{"compound": "h-BN-like ZnO with 50% Mg substitution on the cation sublattice, layers constrained to be planar", "system": "clamped to the wurtzite phase's (0001) plane at +1% biaxial strain, one quasi-random Zn24Mg24O48 cell", "method": "DFT (r2SCAN)", "remark": "not checked against measurements", "lattice constant a [Å]": 3.287, "lattice constant c [Å]": 4.554}
{"compound": "a-SiO2", "system": "one Xe atom, at one cell's lowest site, centred 3.06 Å from the nearest atom of the undisturbed glass, closest contact Xe to O 3.18 Å", "method": "PBE0-D3(BJ) on r2SCAN+rVV10 geometries", "remark": "not checked against measurements; a learned potential made the glass", "solution energy (from the free gas, negative if bound) [eV]": -0.19}
{"compound": "reaction Ni(acac)* + H* → Ni* + Hacac* on Al/Ni-terminated NiAl(110)", "system": "Hacac: acetylacetone (enol), acac: acetylacetonate", "method": "r2SCAN+rVV10//rev-vdW-DF2", "remark": "this method puts whole depositions too far uphill", "reaction energy (each species adsorbed separately) [eV]": 1.41}
{"compound": "amorphous In-Ga-Zn oxide (In:Ga:Zn = 1:3:2)", "system": "O atom (neighbours Ga at 1.88 Å (which has 4 O), Ga at 1.93 Å (5 O), Zn at 1.93 Å (4 O)), defect-free, quenched sample 1, 1 eV broadening, energy scale calibrated to ZnO's measured peak", "method": "r2SCAN with half a core hole", "remark": "such values missed their lab check; a learned potential made the glass", "onset of the O K-edge absorption (where the cross-section reaches 0.25 Mb) [eV]": 532.79, "centroid of the O K-edge absorption (over 528 to 548 eV) [eV]": 538.97, "peak energy of the O K-edge absorption (1st of 2 peaks) [eV]": 535.6, "peak energy of the O K-edge absorption (2nd of 2 peaks) [eV]": 541.8}
{"compound": "MoO2(CH3)Cl* dissociation into MoO2Cl* and CH3* on Mo(321)", "method": "r2SCAN+rVV10//rev-vdW-DF2", "remark": "the same calculation in rev-vdW-DF2 missed its lab check; the barrier may be too low, as DFT didn't follow the whole path", "activation barrier from the adsorbed reactant [eV]": 0.27}
{"compound": "reaction Ru(tmm)(CO)3* + O* → Ru(CO)3* + CH2C(CH2)CH2O* on Ru(0001) precovered with 10.1 O per nm²", "system": "1.59 nm² cell, tmm: trimethylenemethane", "method": "harmonic transition-state theory on RPBE//rev-vdW-DF2", "remark": "the barrier may be far too high, as the path may not begin at the reactant's lowest pose; the barrier may be too low, as DFT didn't follow the whole path; DFT didn't follow the whole path; may be too fast, as any rise to the separated fragments isn't counted", "log10 of the forward rate constant in s⁻¹ (200 °C, per site at unit coverages)": -11.1, "log10 of the forward rate constant in s⁻¹ (300 °C, per site at unit coverages)": -6.9, "log10 of the forward rate constant in s⁻¹ (400 °C, per site at unit coverages)": -4.0}
{"compound": "Al-rich 1/2[1 -1 1](1 0 0) APB in CsCl-type ScAl", "method": "DFT (r2SCAN)", "remark": "without spin, though a magnetic state lies lower", "radius of the largest interstitial hole, to the nearest nucleus [Å]": 1.93}
{"compound": "single-layer WSe2 with an amorphous HfO2 overlayer", "system": "mean line of the regular Hf atoms inside the amorphous HfO2 in a stack", "method": "PBEsol ΔSCF on HSE06+D3(BJ) geometries", "remark": "one small model of the interface", "difference of the Hf 4f binding energy from that of gaseous HfF4 (the solid's counted from the valence band maximum of monolayer WSe2, and the gas's from the vacuum level) [eV]": -8.93}
{"compound": "amorphous InGaZnO4 with a low mass density of 5.24 g cm⁻³", "system": "In atom (bonded to 5 O; 3.74 Å from the defect) at an O vacancy (charge 0; the missing O was bonded to 2 Ga and 1 Zn; nearest metals Ga at 1.6 Å, Ga at 1.7 Å, Zn at 2.6 Å, Ga at 3.3 Å and Zn at 3.5 Å)", "method": "DFT (r2SCAN)", "remark": "such values missed their lab check, which had only other elements; a learned potential made the glass", "quadrupole coupling C_Q of ¹¹⁵In [MHz]": -338, "field-gradient asymmetry η": 0.56}
{"compound": "Pd5Al", "space_group": "Pnma", "method": "r2SCAN+rVV10//rev-vdW-DF2", "remark": "counts from a falsely ferromagnetic state of an element", "formation energy [eV per atom]": -0.5}
{"compound": "single-layer PtSe2 stacked on polar single-layer CuInP2Se6", "system": "√3×√3 on 1×1 cells, rotated by 30°, the polar layer strained to fit, the polar layer's dipole away from PtSe2, which lies on its side without the Cu", "method": "optB86b-vdW", "remark": "not checked against measurements", "valence band offset (PtSe2's edge minus the polar layer's) [eV]": 0.284, "valence band edge of PtSe2 relative to the vacuum below the polar layer [eV]": -5.246}
{"compound": "amorphous TiO2 with 4.1 OH per nm²", "system": "reaction HfCl4 → HfCl4* (between the inhibitors) at a full inhibitor layer of trimethoxy(propyl)silane (bound by Si(nPr)(OMe)3 + H* → SiC5H13O2* + CH4O; 2.0 per nm²), 1.46 nm² cell", "method": "ωB97M-V//r2SCAN+rVV10", "remark": "not checked against measurements; one patch of a glass that a learned potential made; the top may be a constrained point on the way into the layer", "transition-state energy (relative to the separated reactants) [eV]": -0.67, "activation barrier (from the adsorbed state) [eV]": 1.00}
{"compound": "clean (-111)-oriented monoclinic ZrO2 surface", "system": "Si atom (in C3H9Si; bonded to 3 C, and to O of the surface) of reacted SiMe3Cl (split into C3H9Si (on O) and Cl (on Zr)), coverage 0.75 per nm²", "method": "HSE06 ΔSCF on r2SCAN+rVV10 geometries", "remark": "its lab check passed, but had no case like this; other products may be lower", "core-level Si 2p3/2 binding energy (from the vacuum level of the adsorbate-free surface, calibrated to one measured line) [eV]": 105.92}
{"compound": "gas-phase reaction Al(CH3)2Cp → Al(CH3)2 + Cp", "method": "rev-vdW-DF2//PBE0-D3(BJ)", "remark": "not checked against measurements", "reaction enthalpy at 298 K [kJ/mol]": 311.9}
{"compound": "AlBr2I on the Al/Sc-terminated (111) surface of Al3Sc", "method": "rev-vdW-DF2", "remark": "some starts fell apart, so it may be short-lived", "shortest bond from adsorbate Al to surface Al [Å]": 2.61, "shortest bond from adsorbate Al to surface Sc [Å]": 3.12, "shortest bond from adsorbate Br to surface Sc [Å]": 2.81, "shortest bond from adsorbate I to surface Sc [Å]": 3.07, "shortest bond from adsorbate I to surface Al [Å]": 3.24, "longest Al-Br bond length within the adsorbate [Å]": 2.41}
{"compound": "a-Ga-Zn-O (cation ratio Ga:Zn = 1:1)", "system": "Ga atom (neighbours O at 1.78, 1.84 and 1.85 Å; H at 1.67 Å; nearest metal Ga at 2.76 Å; 1.67 Å from the defect) at an O vacancy holding one H (charge +1; as H on metal; the missing O was bonded to 3 Ga; nearest metals Ga at 1.7 Å, Ga at 2.0 Å, Ga at 2.7 Å, Zn at 3.2 Å and Zn at 3.2 Å)", "method": "r2SCAN ΔSCF", "remark": "not checked against measurements; a learned potential made the glass; without the cell's charged background, about 0.2 eV higher per unit of positive charge", "core-level Ga 2p binding-energy shift (relative to its element's mean in the defect-free film) [eV]": 0.50}